compound & system & theory & shortest N–O bond length, q = +3 [Å] & displacement of N from the lattice site in charge state +3 [Å] & shortest N–Al bond length, q = +1 [Å] & displacement of N from the lattice site in charge state +1 [Å] & shortest N–Al bond length, q = 0 [Å] & displacement of N from the lattice site in charge state 0 [Å] \\
\hline
rhombohedral lanthanum aluminate & N dopant on an O site & DFT-r2SCAN & 1.46 & 1.36 & 1.97 & 0.06 & 1.94 & 0.01 \\